Calculated properties

We ran r²SCAN with HSE06 band edges on a F substitutional on O in monoclinic Bi2 Cu1 O6 Sb1 (P21/c, monoclinic) (at (0.33, 0.72, 0.44), Wyckoff 4e, for the growth condition that minimizes the defect's E_f) (remark: further charges may be stable) and found that its formation energy with Fermi level at valence band top (charge +1) is -0.77 eV and its formation energy with Fermi level at valence band top (charge -1) is 3.15 eV.
When the (010) surface of Sr2YRuO6 (P21/c) (ending in O over O and Sr) is calculated with r2SCAN, the surface energy is 1.3 J/m2.
We ran r²SCAN with HSE06 band edges on a Pr substitutional on Ba in alpha-BaZn2As2 (at the allowed chemical potentials that minimize its formation energy) (remark: further charges may be stable) and found that its formation energy with Fermi level at valence band top (charge +1) is 0.23 eV and its formation energy with Fermi level at valence band top (charge 0) is 1.00 eV.
When the (11-1) surface plane of monoclinic Ag1 Cu1 In2 Se2 Te2 (C2, monoclinic) (top layer Ag, then Te, from the bulk band edges) is calculated with r²SCAN+rVV10, the electron affinity is 4.8 eV.
When the (10-10) surface of PrPdPb (P-62m) (ending in Pr over Pd) is calculated with r2SCAN, the work function is 3.1 eV.
When a Bi-on-Y antisite defect in rhombohedral Bi1 O3 Y1 (R3c, rhombohedral) is calculated with r²SCAN with HSE06 band edges (remark: further charges may be stable), the emission width at 300 K (electron capture at charge +2) is 0.73 eV.
We ran HSE06 on trigonal Ag2 Te1 (P-3m1, trigonal) and found that its calculated layer band gap is 1.16 eV.
When the (001) surface plane of monoclinic Ba1 Ir2 Si2 (P21/c, monoclinic) (top layer half a plane of Ba, then Ir, Si, Ir, Si, Si, Ir, Si, Ir, 2 Ba and Ir) is calculated with r2SCAN, the tensile surface stress averaged over directions is 0.4 N/m.
We ran r²SCAN+rVV10 on the (100) surface of Ba6Te2Se3S (C2/m) (ending in Ba2TeSe over Ba2SeS, from the bulk band edges) and found that its ionization energy is 4.7 eV.
We ran r²SCAN+rVV10 on the (10-11) surface of BaSrTeSe (R3m) (ending in half a plane of Te over Ba, from the bulk band edges) and found that its electron affinity is 3.0 eV.
We ran r²SCAN with HSE06 band edges on Si on Ti's site in La2Ti2SiO9 (C2/m) (site 4g at 0 0.24 0, in the growth that favours it most) and found that its formation energy with Fermi level at valence band top (charge 0) is 0.41 eV.
When the (10-11) surface of hexagonal elpasolite Cs2NaAlF6 (R-3m) (ending in 0.5 F (out of 3 F) over F and, on the other side, ending in 2.5 F (out of 3 F) over Cs) is calculated with r2SCAN, the mean surface energy is 0.57 J/m², the filled surface states above valence top is 1.20 eV, the empty surface states below conduction bottom is 1.01 eV and the mean tensile surface stress averaged over directions is 0.0 N/m.
We ran r²SCAN with HSE06 band edges on Co on Ga's site in CuAu-ordered GaAlAs2 (P-4m2) and found that its transition level above valence band (0/-1) is 0.22 eV and its transition level below conduction band (0/-1) is 1.62 eV.
We ran r²SCAN with HSE06 band edges on a F substitutional on O in cubic Ba2 O6 Sn1 Ti1 (Fm-3m, cubic) (remark: further charges may be stable) and found that its emission width at 300 K (hole capture at charge 0) is 0.65 eV.
When a Sb substitutional on Sn in tetragonal Ag1 Cd1 Cu1 Se4 Sn1 (I-4, tetragonal) is calculated with r²SCAN+rVV10 with HSE06 band edges, the emission width at 300 K (hole capture at charge 0) is 0.20 eV.
We ran HSE06 on the (011) surface plane of orthorhombic La3 N2 Sb1 (Pmmn, orthorhombic) (top layer Sb, then 2 La, from the bulk band edges) and found that its ionization energy is 2.5 eV.
We ran HSE06 on the (10-1) surface plane of X1-La2SiO5 (top layer O, then 2 O and La, from the bulk band edges) and found that its ionization energy is 7.0 eV.
We ran r2SCAN on the (103) surface plane of tetragonal Mn2 Si2 Sm1 (I4/mmm, tetragonal) (top layer Mn, then Si) and found that its work function is 3.8 eV.
When the (010) surface of SrAuAl2 (Cmcm) (ending in Sr over 2 Al) is calculated with r2SCAN, the surface energy is 0.8 J/m2.
We ran r2SCAN on the (101) surface plane of tetragonal Ag1 Cu1 Ga2 Se4 (I-4, tetragonal) (top layer Se, then Ga, Se and Ga, from the bulk band edges) and found that its ionization energy is 5.3 eV.
When the (110) surface plane of tetragonal Cd1 Hg2 Mg1 Te4 (I-42m, tetragonal) (top layer MgCdTe2, then Hg2Te2, from the bulk band edges) is calculated with r²SCAN+rVV10, the electron affinity is 4.6 eV.
We ran HSE06 on Ga on Si's site in zinc-blende SiGe (F-43m) (an ordered alloy) (remark: shallow levels aren't counted) and found that its only stable charge is -1 e.
When the (110) surface plane of inverse perovskite Sc3InC (top layer half a plane of Sc, then ScInC) is calculated with r2SCAN, the work function is 2.4 eV.
We ran r2SCAN on the (110) surface of Sc6Sn2C (Fm-3m) (ending in half a plane of Sc over Sc2Sn2C) and found that its outer atoms move out from slab middle (Sc) is -0.06 Å.
We ran RPA+ on r²SCAN's orbitals on interstitial Mg diffusion in Hf1 O2 (polar orthorhombic, charge state +2) (remark: this method missed its lab check) and found that its migration barrier (along [0 0 1]) is 2.28 eV.
When the (10-10) surface plane of hexagonal Al2 C1 Ga1 (P63/mmc, hexagonal) (top layer Ga (out of GaAl2), then 2 Al (out of GaAl2) and 2 C) is calculated with r2SCAN, the outer atoms move out from slab middle (Ga) is -0.16 Å.
We ran r2SCAN on the (101) surface plane of monoclinic Ca2 Pd2 Sb1 (C2/c, monoclinic) (top layer Pd, then Ca) and found that its tensile surface stress averaged over directions is 0.8 N/m.
When the H interstitial in rock-salt MgSe is calculated with r²SCAN with HSE06 band edges, the unpaired electrons (charge +1) is 0.00, the unpaired electrons (charge 0) is 1 and the unpaired electrons (charge -1) is 0.00.
We ran r2SCAN on a randomly substituted solid solution of Nb1.5V1.5B2 (P4/mbm, tetragonal) and found that its mixing energy is 79.1 meV/atom, its interaction parameter is 0.527 eV per shared site, its density is 6.97 g/cm³ and its volume above Vegard's law is 1.3 %.
When a dilute Si solute in Y3NiIr2In3 (P-62m) is calculated with r2SCAN (remark: it replaces In; with a chemical potential of -0.73 eV for the replaced atom), the heat of solution from its element is -1.07 eV.
When the (100) surface plane of orthorhombic Be1 Cd1 Te2 (Pmc21, orthorhombic) (top layer CdTe, then BeTe, from the bulk band edges) is calculated with HSE06, the electron affinity is 2.9 eV.
We ran r2SCAN on orthorhombic P14 Sn1 Zn1 (Pnma, orthorhombic) and found that its energy above hull is 0.0 meV/atom, its cohesive energy is 3.35 eV/atom, its density is 3.02 g/cm³ and its formation energy with spin-orbit coupling is -0.088 eV/atom.